When Bi2OS2(150) surface (space group #36) (outermost layer BiS, subsurface Bi) is calculated with r²SCAN, the outward relaxation of surface Bi atoms relative to the slab center is -0.35 Å and the outward relaxation of surface S atoms relative to the slab center is -0.05 Å. We ran HSE on Pd migration by the interstitial mechanism in Al2O3 (space group R-3c) (corundum, charge +2, unpaired electrons: 2) (remark: If the spin changes on the way, to 0 unpaired electrons, the barrier in r2SCAN could be as low as 2.42 eV; If the spin changes on the way, to 0 unpaired electrons, the barrier in HSE06 could be as low as 2.41 eV) and found that its migration barrier in all three dimensions is 3.06 eV. We ran r²SCAN+rVV10 with HSE06 band edges on a K substitutional on Ba in B1 BaSe (in the growth regime where the defect forms most readily) (remark: further charges may be stable) and found that its E_form (EF at midgap) is -0.08 eV. We ran r²SCAN on the C–N complex (C_B–N_B) in hexagonal BN (remark: the host may rearrange around N_B(-1)) and found that its pairing energy for (C_B-N_B)′ formed from C_B× + N_B′ (> 0 is attractive) is 1.30 eV. We ran r²SCAN on the (110) surface of Li3Au (space group Fm-3m) (ending in Li3Au over Li3Au) and found that its surface energy per unit area is 0.67 J/m^2. When an isolated Sn solute atom in WCoP (space group #62) is calculated with r²SCAN (remark: it replaces P), the solution enthalpy at the solid solubility limit is 3.07 eV and the solute relaxation volume is 10.5 Å³ per solute atom. We ran r²SCAN on BaSiO3(11-1) surface (space group #15) (outermost layer O (out of SiO), subsurface O, Si (out of SiO) and O, from the bulk band edges) and found that its electron affinity (EA) is 1.39 eV. When an O substitutional on P in NaP15 (space group #2) (Wyckoff 2i, at 0.11 0.91 0.35 in direct coordinates) is calculated with r²SCAN+rVV10 with HSE06 band edges, the no. of unpaired e⁻ (charge +1) is 0.00, the no. of unpaired e⁻ (charge 0) is 1 and the no. of unpaired e⁻ (charge -1) is 0.00. We ran r²SCAN on TiO2-II(001) surface (outermost layer O, subsurface Ti) and found that its surface energy per unit area is 1.33 J/m^2. Experimentally, TiO2 (rutile, P42/mnm) has a mean surface energy of 2.2 J/m² (surface enthalpy). We ran HSE on CsCl-type SrS(110) surface (outermost layer SrS, subsurface SrS, from the bulk band edges) and found that its electron affinity (EA) is 1.68 eV. When a Se monovacancy in Ag2AlBSe4 (space group #82) is calculated with HSE, the transition level ε(2+/0) measured from the VBM is 0.83 eV, the transition level ε(2+/0) measured down from the CBM is 1.54 eV, the transition level ε(0/−) measured from the VBM is 1.74 eV, the transition level ε(0/−) measured down from the CBM is 0.63 eV, the transition level ε(−/2−) measured from the VBM is 2.30 eV and the transition level ε(−/2−) measured down from the CBM is 0.06 eV. When the (110) surface of DyZn12 (space group I4/mmm) (ending in half a plane of Zn over 2 Zn and 2 Zn) is calculated with r²SCAN, the workfunction is 4.42 eV.